DFT results

crystal; case; method; remark; result
the reaction SiH3Cl* → SiH3* + Cl* on Ru/Si-terminated CsCl-type RuSi(110) precovered with 14.4 Si per nm²; 0.97 nm² cell; r2SCAN+rVV10//rev-vdW-DF2; "the same calculation in rev-vdW-DF2 missed its lab check on clean surfaces' barriers; the surface itself rearranges"; transition-state energy relative to the separately adsorbed products 1.43 eV
the reaction HCOOH* → COOH* + H* on Ru(10-15) precovered with 0.6 cymene per nm²; 1.69 nm² cell, cymene: p-cymene; rev-vdW-DF2; "this method missed its lab check on clean surfaces' barriers; the search may have missed a lower arrangement of the layer"; transition-state energy relative to the separately adsorbed products 0.99 eV
splitting of surface-bound SiH2Cl2 into adsorbed SiH2Cl and one chlorine adatom on the silicon-terminated (110) face of Mo3Si precovered with 5.9 iodine atoms per square nanometer; supercell area of 1.35 nm²; optB88-vdW//rev-vdW-DF2; "the same calculation in rev-vdW-DF2 missed its lab check on clean surfaces' barriers; the saddle has no imaginary mode on a rigid slab; the layer rearranges into a higher form than its reference, and a lower one may exist; DFT didn't follow the whole path"; transition-state energy relative to the separately adsorbed products 0.52 eV
the reaction Si3H8* → SiH3SiH2* + SiH3* on Si-terminated CoSi2(111) precovered with 9.0 Cl per nm²; 1.12 nm² cell; RPBE//rev-vdW-DF2; "the layer rearranges into a higher form than its reference, and a lower one may exist; an adsorbed state may be short-lived; the surface itself rearranges; may include a further rebuilding of the surface; only an estimate, as no saddle converged; the top lies below the separated reactants or products"; transition-state energy relative to the separately adsorbed products -0.96 eV
the reaction SiH4* + Cl* → SiH3* + HCl* on Ir(111) precovered with 7.8 Cl per nm²; 1.03 nm² cell; r2SCAN+rVV10//rev-vdW-DF2; "the same calculation in rev-vdW-DF2 missed its lab check on clean surfaces' barriers; a bond is so stretched that an adsorbate may be little more than its pieces; the layer rearranges into a higher form than its reference, and a lower one may exist; an adsorbed state may be short-lived; the search may have missed a lower arrangement of the layer; only an estimate, as no saddle converged; the top lies below the separated reactants or products"; transition-state energy relative to the separately adsorbed products 0.70 eV
splitting of surface-bound Si3H8 into adsorbed SiH3SiHSiH3 and one hydrogen adatom on the silicon-terminated (10-12) face of TaSi2 precovered with 7.9 bromine atoms per square nanometer; supercell area of 1.53 nm²; r2SCAN+rVV10//rev-vdW-DF2; "the same calculation in rev-vdW-DF2 missed its lab check on clean surfaces' barriers; the surface itself rearranges; an adsorbed state may be short-lived; the layer has a lower arrangement that the search missed; the layer rearranges into a higher form than its reference, and a lower one may exist; may include a further rebuilding of the surface; only an estimate, as no saddle converged"; transition-state energy relative to the separately adsorbed products 1.26 eV
H loss from adsorbed HCOOH to give COOH* and H* on Rh(111) after preadsorption of 1.9 C5H5 per nm²; supercell area of 1.57 nm²; rev-vdW-DF2; this method missed its lab check on clean surfaces' barriers; transition-state energy relative to the separately adsorbed products 1.14 eV
reaction SiH2Cl2* → SiH2Cl* + Cl* on Co/Si-terminated CoSi(100) precovered with 1.9 (EtCp) per nm²; supercell area of 1.56 nm²; RPBE//rev-vdW-DF2; the barrier may be too high, as the path starts above the reactants' lowest state; "transition-state energy relative to the separately adsorbed products 0.71 eV; apparent activation energy relative to the gas-phase reactant -0.03 eV"
H2* dissociation to 2 H* on Al3Ta(110) (Al-terminated, 15.8 Ta/nm² precoverage); supercell area of 1.4 nm²; RPBE//rev-vdW-DF2; -; "transition-state energy relative to the separately adsorbed products 1.93 eV; apparent activation energy relative to the gas-phase reactant -0.17 eV"
the reaction AlH(CH3)2* → AlH(CH3)* + CH3* on Al-terminated RuAl(100) precovered with 11.2 CO per nm²; 1.07 nm² cell; RPBE//rev-vdW-DF2; "the layer rearranges into a higher form than its reference, and a lower one may exist; an adsorbed state may be short-lived; the barrier may be too low, as DFT didn't follow the whole path"; transition-state energy relative to the separately adsorbed products 0.83 eV
the reaction SiH2Cl2* → SiHCl2* + H* on Si-terminated PtSi(011) (axes b < a < c) precovered with 3.8 CH2CHCH2 per nm²; 1.58 nm² cell; RPBE//rev-vdW-DF2; -; "transition-state energy relative to the separately adsorbed products 1.85 eV; apparent activation energy relative to the gas-phase reactant 1.55 eV"
reaction Si2H6* → 2 SiH3* on Ni/Si-terminated NiSi(111) precovered with 1.9 dmap per nm²; 1.54 nm² cell, dmap: 1-dimethylamino-2-propoxide; optB88-vdW//rev-vdW-DF2; "the same calculation in rev-vdW-DF2 missed its lab check on clean surfaces' barriers; the layer has a lower arrangement that the search missed"; "transition-state energy relative to the separately adsorbed products 2.09 eV; apparent activation energy relative to the gas-phase reactant 0.15 eV"
reaction Ni(CO)* → Ni* + CO* on Ni-terminated δ-Ni2Si(100) (axes b < a < c) precovered with 15.3 Si per nm²; supercell area of 1.05 nm²; rev-vdW-DF2; "this method missed its lab check on clean surfaces' barriers; the surface itself rearranges; the barrier may be far too high, as the path may not begin at the reactant's lowest pose"; transition-state energy relative to the separately adsorbed products 0.25 eV
the reaction HCHO* → HCO* + H* on Mo(110) precovered with 2.3 acac per nm²; 1.75 nm² cell, acac: acetylacetonate; rev-vdW-DF2; "this method missed its lab check on clean surfaces' barriers; the layer rearranges into a higher form than its reference, and a lower one may exist; the layer has a lower arrangement that the search missed"; transition-state energy relative to the separately adsorbed products 0.74 eV
the reaction SiHCl3* → SiHCl2* + Cl* on Si-terminated tetragonal MoSi2(112) precovered with 2.4 (CH3)3CN per nm²; 1.65 nm² cell; r2SCAN+rVV10//rev-vdW-DF2; "the same calculation in rev-vdW-DF2 missed its lab check on clean surfaces' barriers; the layer rearranges into a higher form than its reference, and a lower one may exist; the barrier may be too low, as DFT didn't follow the whole path"; transition-state energy relative to the separately adsorbed products 2.50 eV
splitting of surface-bound SiHCl3 into adsorbed SiHCl2 and one chlorine adatom on the silicon-terminated (10-12) face of NbSi2 precovered with 16.3 fluorine atoms per square nanometer; supercell area of 1.53 nm²; optB88-vdW//rev-vdW-DF2; "the same calculation in rev-vdW-DF2 missed its lab check on clean surfaces' barriers; the surface itself rearranges; the layer rearranges into a higher form than its reference, and a lower one may exist; an adsorbed state may be short-lived; the layer has a lower arrangement that the search missed; the barrier may be too high, as the path starts above the reactants' lowest state; may include a further rebuilding of the surface"; transition-state energy relative to the separately adsorbed products 2.94 eV
reaction SiH3Cl* → SiH3* + Cl* on Si-terminated MnP-type RhSi(011) (axes b < a < c) precovered with 4.4 PF3 per nm²; supercell area of 1.58 nm²; rev-vdW-DF2; this method missed its lab check on clean surfaces' barriers; "transition-state energy relative to the separately adsorbed products 1.79 eV; apparent activation energy relative to the gas-phase reactant 1.07 eV"
SiH3Cl* → SiH2Cl* + H* on Si-terminated C54-TiSi2(111) with preadsorbed C6H6 at 1.7 nm⁻²; supercell area of 1.82 nm²; optB88-vdW//rev-vdW-DF2; the same calculation in rev-vdW-DF2 missed its lab check on clean surfaces' barriers; "transition-state energy relative to the separately adsorbed products 0.54 eV; apparent activation energy relative to the gas-phase reactant -0.50 eV"